Computed values

r²SCAN run on Si₂CGe (space group Cmm2), +1% uniaxial strain along [001] finished: longest distance from C to its first shell of neighbours = 2.069 Å, mean transverse strain = -0.249 %
r2SCAN+D3(BJ) run on C₁₂H₄Br₄O₂ (space group P2₁/c), at 6 GPa finished: longest distance from C to its first shell of neighbours = 1.456 Å, change in volume = -18.79 %
r²SCAN run on Si₂C₃ (space group C2/m), -1% uniaxial strain along [100] finished: longest distance from C to its first shell of neighbours = 1.919 Å, mean transverse strain = 0.139 %
r2SCAN+D3(BJ) run on C₅FeO₅ (space group C2/c), at 3 GPa finished: longest distance from C to its first shell of neighbours = 1.144 Å, change in volume = -14.65 %
HSE06+D3 run on CS2 (space group Pbcn), at 2 GPa finished: longest distance from C to its first shell of neighbours = 1.539 Å, change in volume = -23.59 %
HSE06+D3 run on C₆H₁₄N₄O₆ (space group P2₁/c), +1.5% biaxial strain in the (100) plane finished: longest distance from C to its first shell of neighbours = 1.338 Å, strain normal to the (100) plane = -1.914 %
HSE run on ordered Si₀.₇₅Ge₀.₂₅C (space group Amm2), at 3 GPa finished: longest distance from C to its first shell of neighbours = 1.981 Å, change in volume = -1.381 %
r²SCAN run on Ge4Si5C3 (space group Pm), at 8 GPa finished: longest distance from C to its first shell of neighbours = 2.058 Å, change in volume = -6.527 %
r2SCAN+D3(BJ) run on C₁₀H₈Br₂Cl₂N₂Pt (space group P1̄), at 1 GPa finished: longest distance from C to its first shell of neighbours = 1.385 Å, change in volume = -5.886 %
HSE06+D3 run on C8H7ClO2Ru (space group P-1), at 2 GPa finished: longest distance from C to its first shell of neighbours = 1.479 Å, change in volume = -13.36 %
HSE06+D3 run on chrysene (C₁₈H₁₂), at 2 GPa finished: longest distance from C to its first shell of neighbours = 1.439 Å, change in volume = -11.09 %
HSE06+D3 run on C13H10N4Te5 (space group C2), +1.5% biaxial strain in the (010) plane finished: longest distance from C to its first shell of neighbours = 1.420 Å
r2SCAN+D3(BJ) run on C₁₀H₁₁NTe (space group P1̄), at 1 GPa finished: longest distance from C to its first shell of neighbours = 1.412 Å, change in volume = -7.050 %
r2SCAN+D3(BJ) run on C₂₂H₁₂S₂ (space group P2₁), at 4 GPa finished: longest distance from C to its first shell of neighbours = 1.434 Å, change in volume = -16.32 %
HSE06+D3 run on CO₂ (space group Pbcn), at 4 GPa finished: longest distance from C to its first shell of neighbours = 1.160 Å, change in volume = -22.74 %
HSE06+D3 run on C₇H₅NO₅ (space group P1̄), +0.8% biaxial strain in the (100) plane finished: longest distance from C to its first shell of neighbours = 1.463 Å, strain normal to the (100) plane = -0.887 %